{"compound": "monoclinic Mn1 S2 Zn1", "space_group": "Cm", "system": "+1% equibiaxial strain in (001)", "method": "HSE", "net magnetic moment μ [μ_B/atom]": 0.00}
{"compound": "tetragonal Co1 Mn1 Ni3 Pt3", "space_group": "P-4m2", "system": "-1.5% equibiaxial strain in (001)", "method": "DFT-LDA", "net magnetic moment μ [μ_B/atom]": 0.02}
{"compound": "NiAs-type CrSb", "method": "GGA-PBEsol", "net magnetic moment μ [μ_B/atom]": 1.38}
{"compound": "tetragonal Fe4 Mn1 Ni3 Pd2", "space_group": "P4mm", "system": "under uniaxial strain of +1.5% in the [100] direction", "method": "GGA-PBE", "net magnetic moment μ [μ_B/atom]": 1.75}